First-principles data

According to r²SCAN+rVV10, a gain peak (mostly the bend of OH bonded to Si) in the infrared difference spectrum (after less before, reacting groups only, field normal to the surface, 20 cm-1 line width) of the step O-H* + SiMe3(NEt2) → O-SiMe2(NEt2)* + CH4 on OH-terminated amorphous SiO₂ (4.1 OH nm⁻²) (1.5 nm² supercell) (remark: such values missed their lab check in r2SCAN+rVV10; one small patch, and a learned potential made the glass; the product may have lower forms) has a harmonic wavenumber of 1222 cm-1. According to r²SCAN+rVV10, the band of the rock of CH3 bonded to Si (mixed with the antisymmetric Si-C stretch of CH3 bonded to Si; the 2nd highest in wavenumber of 3 such; 2 modes per cell) at the reacting site after the step Ge-H* + SiMe3(NMe2) → Ge-SiMe3* + HNMe2 on Ge(111) with each topmost Ge atom capped by a single H (1.2 nm² supercell) (remark: the product may have lower forms) has a harmonic wavenumber (intensity-weighted mean) of 751 cm-1.